Crystal	Space group	Case	lab value	Method	Remark	Result
ScNi2Ga	Cmcm	-	-	HSE06	doubtful: it includes the strain energy of another functional's geometry	formation energy -0.52 eV/atom
FePtPdCu	I-4m2, tetragonal	-	-	GGA-PBEsol	-	formation energy -0.16 eV/atom
WMoGeSi3	P4mm, tetragonal	-	-	optB88-vdW	-	DOS within ~0.2 eV of E_F 0.114 states/eV per atom
Cs3NbO4	Imm2, orthorhombic	-0.75% biaxial strain in the (001) plane	-	vdW-DF	-	E_strained − E_unstrained 0.490 meV per atom; mean in-plane stress (negative in compression) -0.335 GPa
FePd3Ni12	P4/mmm, tetragonal	-	-	MACE-MPA-0 (machine-learned potential)	-	C44 122.6 GPa; Poisson's ratio ν_H in the Hill approximation 0.303; longitudinal sound velocity v_l (polycrystalline) 5.793 km s⁻¹; polycrystalline shear wave velocity 3.081 km s⁻¹; Debye characteristic temperature from elastic data 449.0 K
MgSc3O	Cmcm	-	-	r²SCAN	-	unit cell dimension a 3.324 Å; length of lattice vector b 12.39 Å; unit-cell parameter c 8.994 Å; D_calc 3.141 g/cm3; average nearest-neighbour interatomic distance 2.406 Å
CsCrSe2	R-3m, rhombohedral	-	-	LDA	-	net magnetization 0.75 μB per atom
Au7Cu2	P-31m	-	-	GGA-PBEsol	-	volume per atom 15.9 Å³ per atom
La3Ni2O7	I4/mmm	-	-	HSE06	-	net magnetization 0.25 μB per atom
Ti3Mo2Al	P4/mmm, tetragonal	at 12 GPa	-	HSE06	-	volume per atom 14.9 Å³ per atom
Fe2Rh5Cu	I4/mmm, tetragonal	-	-	mBEEF	-	DOS within ~0.4 eV of E_F 1.048 states/eV per atom; spin polarization ratio near the Fermi energy -1.53 %; maximum site-projected spin moment 3.241 Bohr magnetons
Ge2Bi2Te5	P1, triclinic	-	-	GW (G0W0@r2SCAN)	-	computed electronic band gap 0.35 eV
PbSn2HgSe4	Imma, orthorhombic	Imma order with 62% unlike pairs	-	r²SCAN	doubtful	DOS within ~0.4 eV of E_F 0.243 states/eV per atom
Ga5PAs4	R-3m	on the lattice of In5PAs4	-	GGA-PBEsol	-	DOS within ~0.2 eV of E_F 0.660 states/eV per atom
Ag4SnSiS6	Cm	+1.5% shear strain between [100] and [010]	-	HISS	-	computed direct band gap 1.653 eV; E_strained − E_unstrained 0.280 meV per atom; σ_shear 0.264 GPa
Nb3VO10	P1, triclinic	-1.6% biaxial strain in the (001) plane	-	PET-OMAD-S (machine-learned potential)	-	volume per atom 11.3 Å³ per atom
hexagonal BaF2	-	at 8 GPa	-	GGA-PBEsol	-	effective mass of electrons 0.55 mₑ
Co7Au	Fm-3m, cubic	on the lattice of Co7Cu	-	GGA-PBEsol	-	net magnetization 1.37 μB per atom
fcc Ar	Fm-3m, cubic	-	a = 5.312 Å (α, cF4, below 83.8 K), density = 1.622 g/cm³ (solid, solid at melting point)	HSE06+D3	-	unit cell dimension a 5.541 Å; D_calc 1.560 g/cm3; average nearest-neighbour interatomic distance 3.918 Å; shortest center-to-vertex distance in the Ar coordination polyhedron 3.918 Å; distance from Ar to its farthest first-shell neighbor 3.918 Å
BrI	Cmcm, orthorhombic	-3% biaxial strain in the (001) plane, other dimensions held	-	rSCAN	-	effective mass of electrons 0.74 mₑ
NbNi2Al8	Immm, orthorhombic	+4.5% biaxial strain in the (100) plane	-	MN15-L	-	computed electronic band gap 0.00 eV
cubic PbTiO3	Pm-3m	-	-	optB88-vdW	doubtful	effective mass of electrons 0.70 mₑ
BaSrHgPb	F-43m, cubic	-	-	PET-OMAD-S (machine-learned potential)	without LO-TO splitting	maximum zone-center phonon frequency (no LO-TO splitting) 95 1/cm
AlTeS	P21/c, monoclinic	-	-	r²SCAN	-	reflectance (589 nm) 78.35 %; n(589 nm) 0.713; optical extinction coefficient at a wavelength of 589 nm 3.199; n(193 nm) 2.307; optical extinction coefficient at a wavelength of 193 nm 2.026